{"formula": "glassy InGaZnO4", "case": "O atom (bonded to 2 In and 1 Ga; to 2 In and 2 Ga without the defect; 2.08 Å from the defect) at an O vacancy (charge +2; the missing O was bonded to 2 In and 1 Ga; nearest metals Ga at 2.1 Å, In at 2.5 Å, In at 2.5 Å, Ga at 2.6 Å and Ga at 3.3 Å)", "xc": "HSE06 on r²SCAN geometries", "remark": "such values missed their lab check; a learned potential made the glass", "C_Q(¹⁷O) [MHz]": 5.97}